diamond cubic Si [Fd-3m], B on Si's site next to In on Si's site, charge -1, spin 1/2, about C3v symmetry, nucleus: Si with 3 Si at 2.32 to 2.35 Å and 1 In at 2.56 Å, 4.19 Å from the atom with the most spin, mean of 3 alike
functional: DD-PBE0 on HSE06 geometries
remark: the isotropic part lacks core polarization
isotropic HFCC of ²⁹Si: -2.24 MHz
anisotropic part b of the silicon-29 hyperfine interaction (where A∥ = a + 2b): -2.82 MHz

beta-trisilicon tetranitride, C substituting for Si (C_Si), charge -3, spin 1/2, about C1 symmetry, nucleus: Si with 4 N at 1.71 to 1.74 Å, 2.53 Å from the atom with the most spin
functional: PBEsol on HSE06 geometries
remark: this charge is never the stable one; the isotropic part lacks core polarization
isotropic HFCC of ²⁹Si: -61.9 MHz
anisotropic part b of the silicon-29 hyperfine interaction (where A∥ = a + 2b): -3.59 MHz